{"compound": "(allyl)(cyclopentadienyl)palladium adsorbed on α-cristobalite SiO2(101) with 4.9 single silanols per nm²", "system": "coverage 0.61 per nm², intact", "method": "rev-vdW-DF2//r2SCAN+rVV10", "remark": "the same calculation in r2SCAN+rVV10 missed its lab check", "adsorption energy (negative if bound) [eV]": -0.69}
{"compound": "Co(0001) slab with a CH adsorbate layer", "system": "A = 0.85 nm²", "method": "optB88-vdW//rev-vdW-DF2", "remark": "not checked against measurements", "mean formation energy per adsorbate (18.8 per nm², against CH4(g) and H2(g)) [eV]": 1.47}
{"compound": "a-InGaZnO4 (cooling rate 270 K/ps)", "system": "Ga atom (bonded to 4 O; 3.12 Å from the defect) at an O vacancy (charge +2; the missing O was bonded to 1 In, 1 Ga and 1 Zn; nearest metals In at 1.9 Å, Zn at 2.0 Å, Ga at 2.5 Å, Ga at 3.1 Å and Ga at 3.3 Å)", "method": "r²SCAN", "remark": "not checked against measurements; a learned potential made the glass; without the cell's charged background, about 0.2 eV higher per unit of positive charge; with the core hole its sign may differ", "initial-state Ga 1s binding-energy shift (relative to its element's mean in the defect-free film) [eV]": 0.07, "initial-state Ga 1s binding-energy shift (relative to the same atom without the defect) [eV]": -0.06}
{"compound": "Ru(0001) (clean surface)", "system": "reaction RuCp2 → C10H9Ru* + H* (by C-H scission; RuCp2 = bis(cyclopentadienyl)ruthenium) at a full inhibitor layer of acetic acid (bound by AcOH → C2H3O2* + ½ H2; 7.6 per nm²), less one molecule per cell,, supercell area of 1.57 nm²", "method": "optB88-vdW//r2SCAN+rVV10", "remark": "not checked against measurements", "transition-state energy (relative to the separated reactants) [eV]": 2.48, "activation barrier (from the adsorbed state) [eV]": 3.08, "shift of the transition-state energy by the inhibitor (inhibited less uninhibited surface, each at its best site) [eV]": 4.03, "reaction energy (from the separated reactants to the adsorbed products) [eV]": 2.33}
{"compound": "cadmium selenide", "space_group": "F-43m, cubic", "system": "1/2[1-10](111) slip, glide set", "method": "r²SCAN", "remark": "not checked against measurements", "unstable stacking fault energy (relaxed only along the normal) [mJ/m²]": 1926, "fraction of the slip at the energy's maximum (relaxed only along the normal)": 0.5, "greatest restoring stress (relaxed only along the normal) [GPa]": 16.32}
{"compound": "Pt_3 on clean Si(100)-p(2×2) with buckled dimers", "system": "most stable structure found, including reactions with the surface", "method": "r2SCAN+rVV10", "remark": "this method missed its lab check; it reacts with the surface, and a lower structure may well be missing", "energy per atom relative to the bulk metal [eV]": -0.43, "binding energy per atom against free atoms (positive if bound) [eV]": 6.54}
{"compound": "Ge(111), with one H on each top Ge atom, after replacing 7.2 H per nm² by I", "system": "1.25 nm² cell", "method": "RPBE//r2SCAN+rVV10", "remark": "r2SCAN+rVV10 missed its lab check on level shifts", "shift of the vacuum level from the unmodified surface (against the potential deep in the slab) [eV]": 0.64}
{"compound": "β-gallia", "space_group": "C2/m, monoclinic", "system": "C_O, charge +3, spin 1/2, on the O site with 3 Ga at a mean 1.91 Å, about C1 symmetry, nucleus: Ga with 5 O at 1.88 to 2.04 Å, 2.48 Å from the atom with the most spin", "method": "HSE06", "remark": "this charge is never the stable one; the isotropic part lacks core polarization", "isotropic ⁶⁹Ga hyperfine coupling a [MHz]": -31.7, "axial ⁶⁹Ga hyperfine coupling b (A∥ = a + 2b) [MHz]": 7.31}
{"compound": "1T-HfS2-monolayer-supported Ta6 cluster", "system": "non-reacted adsorption configuration", "method": "PBEsol", "remark": "the same calculation in r2SCAN+rVV10 missed its lab check; rests on an intact structure that is metastable against reacting with the surface", "energy of the heaped or upright form less the flat-lying form [eV]": -1.65}
{"compound": "addition MoOF4(g) + HI(g) → Mo(OH)F4I(g)", "method": "r2SCAN-D4//ωB97X-D3(BJ)", "remark": "not checked against measurements", "reaction enthalpy at 298 K [kJ/mol]": 44.1}
{"compound": "monoclinic HfO2", "space_group": "P21/c", "system": "interstitial H next to interstitial N, net spin 1 μB at charge +1 and 0 μB at charge 0, in a metastable form at charge 0", "method": "HSE06", "remark": "one charge is never the lowest (negative U); such barriers missed their lab check, and real ones can be far lower", "classical capture barrier from the configuration-coordinate curves (electron capture at charge +1) [eV]": 0.84, "Marcus capture barrier (electron capture at charge +1) [eV]": 0.79}
{"compound": "amorphous GaZnO_x (Ga/Zn = 2/1)", "system": "O atom (neighbours Ga at 1.88 Å (which has 3 O), Ga at 1.89 Å (4 O), Zn at 2.09 Å (4 O); 3.22 Å from the defect) at an O vacancy (charge +1; the missing O was bonded to 2 Ga and 1 Zn; nearest metals Ga at 1.9 Å, Zn at 2.3 Å, Ga at 2.4 Å, Ga at 2.9 Å and Ga at 3.3 Å)", "method": "LAK on r2SCAN geometries", "remark": "not checked against measurements; a learned potential made the glass; this form is never the stable one in HSE06", "isotropic ¹⁷O hyperfine coupling [MHz]": -31.4, "principal ¹⁷O hyperfine value (smallest in size) [MHz]": -21.2, "principal ¹⁷O hyperfine value (middle in size) [MHz]": -21.4, "principal ¹⁷O hyperfine value (largest in size) [MHz]": -51.4}
{"compound": "Rh3Y", "space_group": "P6_3/mmc, hexagonal", "system": "structure optimized with r2SCAN", "method": "HSE06 + Boltzmann transport with a constant mean free path", "remark": "not checked against measurements", "transverse orbital magnetoresistance Δρ/ρ (averaged over three axes, with field times mean free path at 100 T nm) [%]": 3.6, "transverse orbital magnetoresistance Δρ/ρ (averaged over three axes, with field times mean free path at 1000 T nm) [%]": 66, "longitudinal orbital magnetoresistance Δρ/ρ (averaged over three axes, with field times mean free path at 100 T nm) [%]": 1.3, "longitudinal orbital magnetoresistance Δρ/ρ (averaged over three axes, with field times mean free path at 1000 T nm) [%]": 16}
{"compound": "extra Al atom in porous organosilicate glass (SiCOH) with two methyl groups to three Si", "system": "electron chemical potential at midgap", "method": "HSE06 on r2SCAN geometries", "remark": "not checked against measurements; the glass is a bond-switching model", "most stable charge state [e]": 1}
{"compound": "SiMe3(NHSiMe3) adsorbed on bare Pt(111)", "system": "coverage 0.94 per nm², intact", "method": "r2SCAN+rVV10", "remark": "at best metastable, as a reacted form is lower in r2SCAN+rVV10", "shortest bond from adsorbate H to surface Pt [Å]": 2.18, "largest change in C-H bond length on adsorption [Å]": 0.020}
{"compound": "Si3Ge (P-4m2) with a substitutional Sb concentration of 2.5×10²⁰/cm³ (0.694% of Si lattice sites)", "system": "ordered alloy, periodic array of neutral dopants, site beside 2 Si and 2 Ge, at the undoped r2SCAN lattice, site symmetry mm2, no spin-orbit coupling", "method": "LAK on r2SCAN geometries", "remark": "not checked against measurements; another form is close in energy, and other methods may prefer it", "energy of the conduction valley at 0.33 of the way from Γ to Z relative to the band edge (undoped host) [eV]": 0.156, "change on doping in the energy of the conduction valley at 0.33 of the way from Γ to Z relative to the band edge [eV]": -0.001}
{"compound": "a-In-Ga-Zn-O (In:Ga:Zn = 2:1:2) containing an O_i defect", "system": "at a site where it rests at charge 0 as a peroxide ion, with O bonded to Ga at 2.12 Å, In at 2.23 Å, and O bonded to Ga at 1.94 Å, Zn at 1.97 Å, Fermi level at the conduction band minimum, against ½O2", "method": "HSE06", "remark": "a learned potential made the glass; not checked against measurements, and a related check on crystals missed; a single hole may be bound too weakly; one site in one model", "formation energy (charge -1) [eV]": 0.80}
{"compound": "pair of neutral Zn and Sb atoms in vacuum", "system": "lowest electronic state found, relative to the separated-atom limit", "method": "scalar-relativistic LDA", "remark": "not checked against measurements", "interaction energy (0.7 Å apart) [eV]": 711.5, "interaction energy (0.8 Å apart) [eV]": 436.9, "interaction energy (0.9 Å apart) [eV]": 269.6, "interaction energy (1 Å apart) [eV]": 165.2, "interaction energy (1.1 Å apart) [eV]": 102.5, "interaction energy (1.2 Å apart) [eV]": 64.48}
{"compound": "layered hexagonal (held flat) AlN with In on 16.7% of the cation sites, with the dopants filling adjacent basal planes in turn", "system": "stress-free, Al40In8N48 cell", "method": "HSE06 on r2SCAN+rVV10 geometries", "remark": "not checked against measurements", "energy relative to the wurtzite phase [meV per formula unit]": 319.8}
{"compound": "C on Si's site with added H near the interface of HfO2/SiO2 on Si0.75Ge0.25(001) strained to Si", "system": "depth 3.1 Å in Si0.75Ge0.25 from interface 1, upper Si0.75Ge0.25(001)/SiO2 interface", "method": "HSE06", "remark": "one site in one model", "net spin moment (charge state -1) [μB]": 0.00}
{"compound": "non-crystalline In–Ga–Zn oxide with [In]:[Ga]:[Zn] = 2:1:1", "system": "O atom (bonded to 2 In and 2 Zn; 2.88 Å from the defect) at an O vacancy (charge +2; the missing O was bonded to 2 In and 1 Zn; nearest metals In at 2.2 Å, Zn at 2.4 Å, In at 2.4 Å, In at 3.1 Å and Zn at 3.2 Å)", "method": "r²SCAN", "remark": "not checked against measurements; a learned potential made the glass; without the cell's charged background, about 0.2 eV higher per unit of positive charge; with the core hole its sign may differ", "initial-state O 1s binding-energy shift (relative to its element's mean in the defect-free film) [eV]": -0.07, "initial-state O 1s binding-energy shift (relative to the same atom without the defect) [eV]": 0.14}
{"compound": "alpha-aluminium oxide", "space_group": "R-3c, rhombohedral", "system": "Mg_Al-H_i complex, charge +1, spin 1/2, about C1 symmetry, nucleus: Mg with 6 O at 1.89 to 2.22 Å, part of the defect, 3.34 Å from the atom with the most spin", "method": "DD-PBE0 on HSE06 geometries", "remark": "this charge is never the stable one; the isotropic part lacks core polarization", "isotropic ²⁵Mg hyperfine coupling a [MHz]": 0.07, "axial ²⁵Mg hyperfine coupling b (A∥ = a + 2b) [MHz]": -0.12}
{"compound": "Mo(110) (clean surface)", "system": "tricarbonyl(cycloheptatriene)molybdenum adsorbed on a full inhibitor layer of bis(dimethylamino)dimethylsilane (bound by SiMe2(NMe2)2 → SiC6H17N2* + ½ H2; 2.0 per nm²), less one molecule per cell,, supercell area of 1.54 nm²", "method": "transition-state theory on r2SCAN+rVV10", "remark": "not checked against measurements; the adsorbed molecule has taken so much charge that it has all but reacted; with estimated vibrations", "Arrhenius activation energy of molecular desorption (250 °C) [eV]": 5.93, "log10 of the prefactor of molecular desorption in s⁻¹ (250 °C)": 21.3, "log10 of the rate constant of molecular desorption in s⁻¹ (150 °C)": -49.4, "log10 of the rate constant of molecular desorption in s⁻¹ (250 °C)": -35.8, "log10 of the rate constant of molecular desorption in s⁻¹ (350 °C)": -26.7}
{"compound": "gas-phase negative-ion formation process YH + e⁻ → H⁻ + Y", "method": "CCSD(T)//ωB97X-D3(BJ)", "remark": "not checked against measurements; an atom's spin-orbit lowering may be too small", "thermochemical threshold energy at 0 K [eV]": 2.13}
{"compound": "CH3NCH* ⟶ CH3NC* + H* at the Si-terminated (011) facet of RhSi (MnP structure type, lattice constants b < a < c)", "method": "optB88-vdW//rev-vdW-DF2", "remark": "not checked against measurements", "reaction energy (each species adsorbed separately) [eV]": 0.57}
{"compound": "β-Si3N4(0001) with 6.0 OH and 6.0 NH per nm²", "system": "reaction O-H* + Ru(PhEt)(Et-chd) → O-Ru(PhEt)(Et-chd·H)* (Ru(PhEt)(Et-chd) = (1-ethyl-1,4-cyclohexadiene)(ethylbenzene)ruthenium), 1.50 nm² cell", "method": "r2SCAN+rVV10", "remark": "not checked against measurements; the slab has a lower form", "reaction energy (from the separated reactants to the adsorbed products) [eV]": -0.43}
{"compound": "non-crystalline In–Ga–Zn oxide with [In]:[Ga]:[Zn] = 10:1:1", "system": "In atom (bonded to 6 O at 2.12 to 2.26 Å), quenched sample no. 4, free of defects", "method": "LAK on r2SCAN geometries", "remark": "such values missed their lab check, which had only other elements; a learned potential made the glass", "quadrupole coupling C_Q of ¹¹⁵In [MHz]": -113}
{"compound": "hydroxylated m-ZrO2(-111), bridging OH coverage 4.5 nm⁻²", "system": "MoO2Cl2 adsorbed on a full inhibitor layer of (dimethylamino)trimethylsilane (bound by SiMe3(NMe2) + H* → SiC3H9* + C2H7N; 3.0 per nm²), supercell area of 1.33 nm²", "method": "r2SCAN+rVV10", "remark": "not checked against measurements", "molecular adsorption energy (negative if bound) [eV]": -0.29}